DFT results

Within HLE17, Si-site Cd (Cd_Si) (site 5 of 5) in 15R-SiC (1 in 35) is found to have a total spin magnetic moment of the cell of 2.034 μB and a largest local magnetic moment (spin contribution) of 0.337 μB. Within r²SCAN, Ga-site Ge (Ge_Ga) in FeCo₅Ga₂ (I4/mmm) (1 in 8) is found to have a density of states N(E) averaged over approximately EF ± 0.4 eV of 0.568 states/eV per atom, a spin polarization near EF of -43.00 %, a total spin magnetic moment of the cell of 43.22 μB and a largest local magnetic moment (spin contribution) of 3.083 μB. Within PBEsol, Ge-site In (In_Ge) in Ti₅Ge₃ (P3̄1m) (1 in 18) is found to have a density of states N(E) averaged over approximately EF ± 0.4 eV of 0.745 states/eV per atom. Within optPBE-vdW, the (10-11) surface of Fe2Co3 (R-3m) (8.5 Å film) (remark: not the ground state) is found to have a total magnetic moment per atom of 2.01 μB per atom. Within optB88-vdW, the (010) surface of Cd4ZnSe2Te3 (Imm2) (4.4 Å film) is found to have a conduction band minimum below the vacuum level of 3.69 eV. Ta₃WC₃ (R3m) was studied in MACE-MPA-0 (machine-learned potential) (remark: without LO-TO splitting), where its maximum zone-center phonon frequency (no LO-TO splitting) equals 616 1/cm. SnPt₃S₈ (P2/m) was studied in r2SCAN+D3(BJ), where its directionally averaged hole effective mass (harmonic mean) equals 1.399 mₑ. Within r²SCAN, Ga2AlP3 (I-4m2) is found to have a ⟨ε∞⟩ of 8.662 and a static refractive index n(0) averaged over directions of 2.943. The (0001) surface plane of Cs₂TaBr₆ (P3̄m1) (6.3 Å film) was studied in LDA, where its density of states N(E) averaged over approximately EF ± 0.2 eV equals 1.205 states/eV per atom. Within r²SCAN, a neutral Mn vacancy in LaMnRuC2 (I-4m2) (25-atom cell) (remark: doubtful: the average over energy may be far from the value at the Fermi level itself, and can even change the other way) is found to have a density of states N(E) averaged over approximately EF ± 0.4 eV of 0.491 states/eV per atom. The (112̄0) surface plane of Sc₄Ag₂CuAl (R3̄m) (11.8 Å film) was studied in HSE06, where its work function Φ equals 3.71 eV. Within PBEsol, Al-site Fe (Fe_Al) (next to 6 Al and 8 Ru) in Ru₂Al₃ (I4/mmm) (1 in 15) is found to have a density of states N(E) averaged over approximately EF ± 0.4 eV of 0.342 states/eV per atom, a spin polarization near EF of 0.21 %, a total spin magnetic moment of the cell of 2.617 μB and a largest local magnetic moment (spin contribution) of 2.619 μB. Within HSE06, Ga-site Zn (Zn_Ga) (site 1 of 2) in ScGa₃Al₂N₆ (P4̄m2) (1 in 12) is found to have a calculated gap between the highest occupied and lowest unoccupied levels of 0.000 eV and a largest local magnetic moment (spin contribution) of 0.206 μB. Within MACE-MPA-0 (machine-learned potential), In-site Pb (Pb_In) (next to 3 Ag and 9 In) in Ag₃In₄Sn (P3m1) (1 in 16) is found to have a substitution energy E_sub of 0.19 eV. Within PET-OMAD-S (machine-learned potential), Ti2Rh3 (I4/mmm) is found to have a bulk modulus of 196 GPa. Within r²SCAN, a neutral C interstitial in Ca4Au5Si3 (Cm) (36-atom cell) is found to have a largest displacement magnitude among host-lattice atoms of 0.502 angstrom. Cr2CoB2 (P4/mbm) was studied in SevenNet-l3i5 (machine-learned potential), where its modulus of rigidity (Hill average) equals 127.0 GPa, its polycrystalline Young's modulus (Hill) equals 332.6 GPa, its elastic constant C11 equals 417.3 GPa, its elastic constant C12 equals 211.1 GPa, its elastic constant C13 equals 248.7 GPa and its elastic constant C33 equals 369.7 GPa. A (110) film of TaCuZn2 (about 8 Å thick) was studied in HSE06, where its work function Φ equals 4.28 eV. Sn₂Si₆C₅Ge₃ (Pm) was studied in r²SCAN, where its lattice constant a equals 6.178 angstrom, its lattice constant b equals 3.405 angstrom and its lattice constant c equals 11.79 angstrom. Within r²SCAN, In-site Na (Na_In) in α-CuInSe₂ (1 in 8) is found to have a substitution energy E_sub of 0.27 eV. Within HSE06, the (10-10) surface of Ta2PdAl3 (P63/mmc) (4.5 Å film) is found to have a density of states N(E) averaged over approximately EF ± 0.2 eV of 0.622 states/eV per atom. Within PBEsol, the (001) surface plane of Ti₈Zn (I4/mmm) (7.8 Å film) is found to have a surface energy per unit area of 1.85 J/m². A neutral N interstitial in Au4InP10 (R3m) (30-atom cell) was studied in r²SCAN, where its largest displacement magnitude among host-lattice atoms equals 0.557 angstrom. Within PBEsol, Ga₁₂Al₉Ge₂P₁₉ (P1) (middle pair) (remark: doubtful) is found to have a pair binding energy (negative = bound) of 0.171 eV.